Simulation summary

* AlCl3 adsorbed on Cu(111): rev-vdW-DF2 zero-point energy change on adsorption 0 eV, net Bader charge on the adsorbate -0.07 e, work function change on adsorption (one adsorbate per 0.9 nm²) 0.55 eV, highest harmonic wavenumber of the adsorbate 497 cm-1
* a shorted capacitor of wurtzite Al0.86Sc0.14N (0001) between Mo(111) electrodes, 8 cation planes thick, ordered alloy with zigzag chains of the rarer cation, bcc Mo strained to fit the film, abrupt single-domain model: r2SCAN+rVV10 (remark: not checked against measurements; the electrode is strained by up to 5.8%) out-of-plane electric field in the film (negative if it opposes the polarization) -1.4 MV/cm
* interstitial F in amorphous InGaZnO<sub>4</sub> (cooling rate of 270 × 10¹² K/s), q = -1, fluoride, d(F–Ga) = 1.98 Å, d(F–In) = 2.18 Å: r²SCAN (remark: a learned potential made the glass) highest harmonic wavenumber of the defect's atoms, with the host held 426 cm-1, Bader charge of that F -0.81 e
* second intermediate in the aqueous cleavage of the Si-N bond of Si(NH2)3-NHSiH3 (a cluster model of silicon nitride) by water (helped by acetic acid), 3 further explicit waters, etchant at 1 mol/L, associative path; at this point: adduct: ωB97M-V/SMD//B3LYP-D4 Si-N Wiberg bond order (bond to the leaving group) 0.70, intrinsic atomic orbital charge on the central Si 1.71 e, intrinsic atomic orbital charge on the leaving N -1.16 e, Si-O Wiberg bond order (new bond) 0.55
* gas-phase dissociation MoEtCl⁺ → MoCl + C2H5⁺: ωB97M-V//ωB97X-D3(BJ) (remark: not checked against measurements) dissociation energy at 0 K 2.84 eV
* a-InZnO (In:Zn = 1:2), In atom (neighbours O at 2.06, 2.11, 2.14, 2.17 and 2.20 Å; nearest metal Zn at 2.99 Å; 2.36 Å from the defect) at an O vacancy (charge +2; the missing O was bonded to 3 In and 2 Zn; nearest metals Zn at 2.2 Å, In at 2.4 Å, In at 2.4 Å, Zn at 2.4 Å and In at 2.6 Å): HSE06 on r2SCAN geometries (remark: such values missed their lab check, which had only other elements; a learned potential made the glass) quadrupole coupling C_Q of ¹¹⁵In 244 MHz, field-gradient asymmetry η 0.86
* the reaction Ru(chd)(CO)* → Ru(chd)* + CO* on Ru(10-15), chd: 1,3-cyclohexadiene: RPBE//rev-vdW-DF2 (remark: this method puts whole depositions too far uphill) reaction energy (each species adsorbed separately) -0.19 eV
* reaction Ni(iPr-amd)2(g) + 4 SiH2I2(g) → NiSi2(s) + 2 CH3CH(CH3)NC(CH3)NC(CH3)CH3(g) + 2 SiI4(g) + 5 H2(g), iPr-amd: N,N'-diisopropylacetamidinate: r2SCAN+rVV10//rev-vdW-DF2 (remark: this method missed its lab check, putting depositions too far uphill) electronic reaction energy -0.28 eV, reaction free energy with each gas at 1 bar (200 °C) -3.01 eV, reaction free energy with each gas at 1 bar (300 °C) -3.48 eV, reaction free energy with each gas at 1 bar (400 °C) -3.97 eV
* glassy HfOF<sub>2</sub>, reaction Hf* + 4 F* + 2 Al(CH3)3(g) → Hf vacancy + HfF2(CH3)2(g) + 2 AlF(CH3)2(g) at a top Hf atom (originally bonded to 6 F), 1.39 nm² slab cell: RPBE//r2SCAN+rVV10 (remark: r2SCAN+rVV10 missed its lab check on which materials etch; one site of one small amorphous model) overall reaction energy per atom removed 1.19 eV
* amorphous SiO<sub>2</sub> with a surface OH density of 4.1 nm⁻², Hf atom (bonded to 4 N, and to O of the surface) of intact adsorbed Hf(NEtMe)4, coverage = 0.69/nm2: HSE06 ΔSCF on r2SCAN+rVV10 geometries (remark: not checked against measurements; one small patch, and a learned potential made the glass; the surface is metastable, as it has a lower form; at best metastable, as a reacted form is lower; less sure for a transition metal in a compound) core-level Hf 4f7/2 binding-energy shift (relative to Hf bonded to 4 N in gaseous Hf(NEtMe)4) 0.70 eV
* F<sub>2</sub> on bare CoSi<sub>2</sub>(111) terminated by a Si-Co-Si trilayer, coverage 0.91 per nm², reacted: split into 2 × F (on Si), 1 F-F bond opened: r2SCAN+rVV10 shortest bond from adsorbate F to surface Si 1.60 Å
* a free-standing (110) film of 8 cation layers cut from monoclinic (P21/c) HfO2, with 1 × (O added as a peroxide) on each face per 38 Å² cell: one-shot HSE06 on r2SCAN+rVV10 orbitals and geometries (remark: not checked against measurements) surface energy (mean of both faces, relative to the crystal and free O2 at 0 K) 1.67 J/m2, energy relative to the bulk monoclinic (P21/c) phase and free O2 at 0 K 494.0 meV per cation, energy change from the bare film (per O added as a peroxide, taking up O2, negative if favorable) 0.370 eV, change in ionisation energy from the bare film (from the bulk band edge, mean of both faces) 0.43 eV
* aqueous-phase W–O bond scission in the WO<sub>3</sub> cluster model WO<sub>2</sub>(OH)-OWO<sub>2</sub>OH by CH3COOH, extra explicit H2O: 3, etchant: 1 mol/L, path: alternative to lowest found, mechanism: metal binds incoming group first: r2SCAN-D4/SMD//B3LYP-D4 (remark: this method missed its lab check; the metal has fewer neighbors than in many solids, so may react far more easily than its film; the metal may hold too few waters; ωB97M-V's barriers on metals are below measured ones; forms with a further bridge, which can be much lower, were left out) Gibbs energy barrier at 25 °C (largest rise from the reactants or any minimum reached first) 46.9 kJ/mol
* Zr<sub>5</sub>GeSb<sub>3</sub> in P6<sub>3</sub>/mcm, No. 193, crystal structure from r2SCAN: r²SCAN ballistic conductance per area (across the (0001) plane) 0.367 ×10¹⁵ S/m², ballistic conductance per area (across the (10-10) plane) 0.258 ×10¹⁵ S/m², ballistic conductance per area (across the (11-20) plane) 0.260 ×10¹⁵ S/m², ballistic conductance per area (across the (10-11) plane) 0.331 ×10¹⁵ S/m²
* rutile TiO2 with 1 Be for Ti and 2 F for O in 16 formula units, lowest arrangement found, stress-free, space group P1, the ideal rutile cell's axes a ≤ b, single domain at 0 K and fixed strain: r2SCAN+rVV10 with PBEsol's Born charges and ε∞ (remark: this method missed its lab check; the rutile cell is partly reconstructed; the rutile cell can't hold a distortion that may lower it; undoped rutile TiO2 comes out much too soft) mean static permittivity 124, static permittivity along a 100, static permittivity along b 123, static permittivity along c 148
* fluorine-passivated Si(111) surface with one F per outermost Si atom, surface Si atom (bonded to F and 3 Si; 1.6 Å below the surface's top heavy atom; one of 9 alike): PBEsol ΔSCF on r2SCAN+rVV10 geometries (remark: an idealized termination) core-level Si 2p3/2 binding energy (from the vacuum level, calibrated to one measured line) 106.90 eV, core-level Si 2p3/2 binding-energy shift (relative to the substrate's own line) 0.84 eV
* titanium disilicide in Fddd, No. 70, off-center F on the Ti site, cell axes in order of increasing length a, b, c: r²SCAN relaxation volume (192-site supercell) 5.4 Å³, distance from the defect atom to the nearest Si atom 1.75 Å, displacement of the F defect atom from the center of its site 1.38 Å, Bader charge of the F defect atom -0.93 e
* Si–C bond scission in SiF<sub>3</sub>-CH<sub>3</sub>, a molecular model of low-k organosilicate glass, via acidic hydrolysis with H<sub>3</sub>O⁺ in water, 2 extra explicit H2O, [etchant] = 1 M, associative pathway: PBE0-D3(BJ)/SMD//B3LYP-D4 (remark: this method missed its lab check; the change with temperature is unreliable; probably too high, as the hydronium must stay beside the bond) log10 of the Eyring rate per bond in s⁻¹ (80 °C, 1 mol/L of etchant) -15.4, log10 of the Eyring rate per bond in s⁻¹ (160 °C, 1 mol/L of etchant) -11.8
* the gas-phase reaction [GaMe2(OAc)]2 → 2 GaMe2(OAc): a collision-limit estimate on ωB97M-V//PBE0-D3(BJ) (remark: not checked against measurements) log10 of an upper bound on the high-pressure rate constant in s⁻¹ (200 °C) 10.7, log10 of an upper bound on the high-pressure rate constant in s⁻¹ (300 °C) 12.3
* the reaction Ni(tmeda)Cl2* + Al(CH3)3* → Ni(tmeda)Cl* + Al(CH3)3Cl* on Al/Ni-terminated NiAl(110), tmeda: tetramethylethylenediamine: r2SCAN+rVV10//rev-vdW-DF2 (remark: this method puts whole depositions too far uphill) reaction energy (each species adsorbed separately) -0.30 eV
* indium mononitride, H incorporated on the N sublattice (H<sub>N</sub>), q = +2: HSE06 (remark: rough, as an atom is too loosely held to be harmonic) stretching force constant between H and In (the 3 nearest In) -0.9 eV/Å², stretching force constant between H and In (the 4th nearest In) -0.8 eV/Å²
* β-Si<sub>3</sub>N<sub>4</sub>(0001) with 6.0 NH<sub>2</sub>/nm² and 6.0 NH/nm², band of the C-H stretch of CH3 bonded to O (mixed with the antisymmetric C-H stretch of CH3 bonded to O; one mode per cell) at the reacting site after the step N-H* + Hf(OMe)4 → N-Hf(OMe)3* + MeOH, 1.5 nm² per periodic cell: PBEsol (remark: the product may have lower forms) mean length of the stretching bonds 1.111 Å
* Si:ZrO<sub>2</sub> (monoclinic P21/c, 12.5% cation substitution, adjacent cation planes ⊥ polar-phase a axis filled in sequence), Zr<sub>28</sub>Si<sub>4</sub>O<sub>64</sub> periodic cell, no epitaxial constraint, relaxed lattice: r2SCAN+rVV10 (remark: not checked against measurements; the monoclinic phase is strongly distorted) Hill bulk modulus 195 GPa, Hill shear modulus 85 GPa
* (001)Si/SiO<sub>2</sub> structure (model no. 2), added O atom (bonded to 1 H at 0.96 Å and 1 Si at 1.65 Å with an angle of 114°; 0.3 Å into the amorphous SiO2 from the interface) at a regular Si-Si bond with added H and OH (charge 0; 0.6 Å into the Si from the interface) in a stack: HSE06 (remark: one small model of the interface) intrinsic-atomic-orbital (IAO) charge of O (ground state) -0.85 e